DFT results

Compound	Space group	Case	Functional	Remark	Softest optical mode frequency at q = 0 (negative if unstable) [cm^-1]
rhombohedral Ba2OsBiO6	R-3, No. 148	under an applied pressure of 6 GPa	SevenNet-l3i5+D3(BJ) (machine-learned potential)	not the ground state	63.96
trigonal HfTi5C3	P31m, No. 157	-	r²SCAN	-	169.3
orthorhombic Mg2GeO4 (magnesium orthogermanate)	Imma, No. 74	-	rigid-ion Morse (force field)	-	154.0
monoclinic Hf2S3Se	Pm, No. 6	-	vdW-DF3-opt1	-	57.86
orthorhombic Co2MnNiB2	Fmm2, No. 42	-	MACE-MPA-0 (machine-learned potential)	-	138.3
monoclinic Bi2S2Te	C2/m, No. 12	uniaxial strain ε = -0.75% along [100]	rVV10	doubtful: it relaxed to a cell whose proportions differ from the given one's by over 8%	42.69
rhombohedral GaAl2B2Sb5	R3m, No. 160	uniaxial strain ε = -0.5% along [0001]	r²SCAN	-	39.73
NbP2	C2/m	-1% biaxial strain in the (001) plane	PET-OMat-S (machine-learned potential)	-	140.6
Ga3BP4	P-4m2	+2.25% biaxial strain in the (001) plane	GGA-PBEsol	-	88.90
AlCl3	R-3	at 3 GPa	r²SCAN+D3(BJ)	-	133.6
trigonal Sc3As2S	P-3m1, No. 164	biaxial ε∥ = +3.6%, (0001) plane	r²SCAN	-	109.3
1T-zirconium(IV) telluride	-	uniaxial strain ε = +1% along [11-20]	HSE06+D3(BJ)	-	108.8